Calculated properties

When the gas-phase formation of InI3 and HF from InFI2 and HI by protonolysis is calculated with PW6B95-D3(BJ)//ωB97X-D3(BJ), the ΔH of reaction at 298 K is -83.1 kJ mol⁻¹.
We ran PW6B95-D3(BJ)//ωB97X-D3(BJ) on the gas-phase protolysis Zr(CH3O)3Cl + CH3OH → Zr(CH3O)4 + HCl (remark: the same calculation in ωB97M-V missed its lab check on transition metals' reaction enthalpies) and found that its ΔH of reaction at 298 K is 37.4 kJ mol⁻¹.
When the gas-phase protolysis RhF6 + CH3CH2OH → Rh(CH3CH2O)F5 + HF is calculated with PW6B95-D3(BJ)//ωB97X-D3(BJ) (remark: the same calculation in ωB97M-V missed its lab check on transition metals' reaction enthalpies; spin-contaminated; a ground state's spin is unsure; a species has a lower, rearranged form), the ΔH of reaction at 298 K is -136.3 kJ mol⁻¹.
We ran PBE0-D3(BJ)//ωB97X-D3(BJ) on the protolysis reaction H2 + SiH(CH3)2(N(CH3)2) → CH4 + SiH2(CH3)(N(CH3)2) in the gas phase and found that its ΔH of reaction at 298 K is -10.9 kJ mol⁻¹.
We ran ωB97M-V//ωB97X-D3(BJ) on the gas-phase ligand exchange Ti(CH3)2CpCl + Al(CH3)3 → Ti(CH3)3Cp + Al(CH3)2Cl (remark: not checked against measurements) and found that its ΔH of reaction at 298 K is 29.4 kJ mol⁻¹, its Gibbs free energy change for the reaction at 100 °C and 1 bar is 22.2 kJ mol⁻¹, its Gibbs free energy change for the reaction at 200 °C and 1 bar is 20.0 kJ mol⁻¹, its Gibbs free energy change for the reaction at 300 °C and 1 bar is 17.8 kJ mol⁻¹ and its Gibbs free energy change for the reaction at 400 °C and 1 bar is 15.5 kJ mol⁻¹.
We ran ωB97M-V//ωB97X-D3(BJ) on the gas-phase ligand exchange PtH2(CH3)Cp + AlH3 → PtH3Cp + AlH2(CH3) (remark: not checked against measurements) and found that its ΔH of reaction at 298 K is -73.5 kJ mol⁻¹, its Gibbs free energy change for the reaction at 100 °C and 1 bar is -88.8 kJ mol⁻¹, its Gibbs free energy change for the reaction at 200 °C and 1 bar is -92.6 kJ mol⁻¹, its Gibbs free energy change for the reaction at 300 °C and 1 bar is -96.4 kJ mol⁻¹ and its Gibbs free energy change for the reaction at 400 °C and 1 bar is -100.2 kJ mol⁻¹.
We ran PW6B95-D3(BJ)//ωB97X-D3(BJ) on the gas-phase reaction Cu(Me-amd) + H → Cu(CH3NC(CH3)NCH2) + H2 (Me-amd: N,N'-dimethylacetamidinate) (remark: the same calculation in ωB97M-V missed its lab check on transition metals' reaction enthalpies) and found that its ΔH of reaction at 298 K is -110.1 kJ mol⁻¹.
When the metathesis reaction ZrF4 + SiCl4 → ZrClF3 + SiCl3F in the gas phase is calculated with CCSD(T)//ωB97X-D3(BJ) (remark: not checked against measurements), the ΔH of reaction at 298 K is -33.7 kJ mol⁻¹.
We ran PBE0-D3(BJ)//ωB97X-D3(BJ) on the gas-phase reaction HfCp2Cl2 + Si(NH2)4 → Hf(NHSi(NH2)3)Cp2Cl + HCl (second reactant: a molecular model of an amino group; surface modeled: silicon nitride) (remark: not checked against measurements) and found that its ΔH of reaction at 298 K is 82.9 kJ mol⁻¹.
We ran CCSD(T)//ωB97X-D3(BJ) on the vapor-phase conversion of Pt(CH2CHCH2)2 into PtH(CH2CHCH2)2Cl via HCl oxidative addition (remark: the same calculation in ωB97M-V missed its lab check on transition metals' reaction enthalpies; a species has a lower, rearranged form) and found that its ΔH of reaction at 298 K is 12.6 kJ mol⁻¹.
We ran ωB97M-V//ωB97X-D3(BJ) on the metathesis reaction WO2Cl2 + SiH(CH3)3 → WH(O)2Cl + SiCl(CH3)3 in the gas phase (remark: not checked against measurements) and found that its ΔH of reaction at 298 K is 6.5 kJ mol⁻¹, its Gibbs free energy change for the reaction at 100 °C and 1 bar is 3.4 kJ mol⁻¹, its Gibbs free energy change for the reaction at 200 °C and 1 bar is 2.5 kJ mol⁻¹, its Gibbs free energy change for the reaction at 300 °C and 1 bar is 1.5 kJ mol⁻¹ and its Gibbs free energy change for the reaction at 400 °C and 1 bar is 0.5 kJ mol⁻¹.
We ran CCSD(T)//ωB97X-D3(BJ) on the gas-phase formation of Ti(CH3O)(CH3)Cl2 and HCl from Ti(CH3)Cl3 and CH3OH by protonolysis (remark: the same calculation in ωB97M-V missed its lab check on transition metals' reaction enthalpies) and found that its ΔH of reaction at 298 K is -10.9 kJ mol⁻¹.